Computed values

Task: estimate the SevenNet-0 (machine-learned potential) result for Ge1 O12 Si4 Sn1 (C222) (remark: doubtful: the cell and its end members may not have kept one structure).
Answer: excess enthalpy over a mechanical mixture of C222 GeSi2O6 and C222 SnSi2O6 4.281 meV/atom